First-principles data

r2SCAN gives SrMgBe2H8 [#147] an atomic volume of 10.1 Å³/atom.